Computed values

amorphous SiO2 with 4.1 OH per nm², reaction Mo(CO)6 → Mo(CO)5* + CO at a full inhibitor layer of (dimethylamino)trimethylsilane (bound by SiMe3(NMe2) + H* → SiC3H9* + C2H7N; 2.8 per nm²), less one molecule per cell,, 1.45 nm² cell, gas at 10 Pa by transition-state theory on HSE06-D3(BJ)//r2SCAN+rVV10 (remark: not checked against measurements; one patch of a glass that a learned potential made; the slab has a lower form; with estimated vibrations) -> kB T² d ln k/dT for the reaction from the adsorbed state at 250 °C 1.42 eV, log10(k/s⁻¹) from the adsorbed state at 250 °C -0.9, log10(k_−1/s⁻¹) for the reverse step at 250 °C 9.7, Ea,des of the gaseous product at 250 °C (Arrhenius) 0.10 eV, log10 k_des (k_des in s⁻¹) for the gaseous product at 250 °C 12.6, log10 of the reactive sticking coefficient at 250 °C -11.8
β-Si3N4(0001) with 6.0 × 10¹⁴ cm⁻² OH and 6.0 × 10¹⁴ cm⁻² NH, reaction O-H* + HfI4 → O-HfI3* + HI, at a gas pressure of 10 Pa, in a 1.50 nm² simulation cell by transition-state theory on rev-vdW-DF2//r2SCAN+rVV10 (remark: this method missed its lab check on sticking probabilities; a lower path may exist; includes a surface proton's move; the slab has a lower form) -> kB T² d ln k/dT for the reaction from the adsorbed state at 250 °C 1.35 eV, log10(k/s⁻¹) from the adsorbed state at 250 °C 0.3